Calculated properties

Task: estimate the r²SCAN result for SiGe (F-43m) with Zn on 6.25% of the Ge sites (1.5×10²¹ cm⁻³) (ordered alloy, periodic array of neutral dopants, at the undoped r2SCAN lattice, site symmetry -43m) (remark: not checked against measurements).
Answer: average first-shell distance around zinc 2.367 Å, Zn offset from the regular lattice position 0.00 Å and mean radius R1 of the replaced atom's first coordination shell in the dopant-free host 2.402 Å

Task: estimate the r2SCAN+rVV10 result for γ-InSe (R3m) doped with Zn on 3.12% of the In sites (5.3×10²⁰ cm⁻³) (bulk layered crystal, periodic array of neutral dopants, site beside 3 Se and 1 In (in its layer's lower half, along z), at the undoped r2SCAN+rVV10 lattice, site symmetry 3m) (remark: not checked against measurements; another form is close in energy, and other methods may prefer it).
Answer: average first-shell distance around zinc 2.518 Å, distance from Zn to its closest neighboring atom 2.475 Å, maximum nearest-neighbour distance of Zn 2.649 Å, Zn offset from the regular lattice position 0.16 Å, mean radius R1 of the replaced atom's first coordination shell in the dopant-free host 2.680 Å and mean stress-free linear lattice strain -0.344 %